| Compound | Space group | Case | Theory | Calculated Eg [eV] | lab value |
|---|---|---|---|---|---|
| Mo₆MnFeAl₄C₄ | Cm, monoclinic | uniaxial [010] strain of +0.8% | DFT-r2SCAN | 0.00 | - |
| Sn₂TeSe₆ | P3̄1m, trigonal | - | DFT (LDA) | 0.27 | - |
| Y₂FeCoGe₄ | C2, monoclinic | (001) plane strained biaxially by +2.25% | HISS | 0.00 | - |
| MgHgSn₂As₄ | I4̄, tetragonal | - | r2SCAN50 | 2.64 | - |
| MoVTe₄ | P3̄m1, trigonal | (0001) plane strained biaxially by +1% | PBEsol+DMFT | 0.00 | - |
| ZnTiO₃ | I4/mcm, tetragonal | - | DFT-r2SCAN | 2.09 | ZnTiO3 (R-3): band gap = 3.1 eV |
| Ba₂LaRuO₆ | R3̄, rhombohedral | - | DFT-HSE06 | 2.24 | - |
| NpAs₂ | P4/nmm, tetragonal | - | DFT-r2SCAN | 0.00 | - |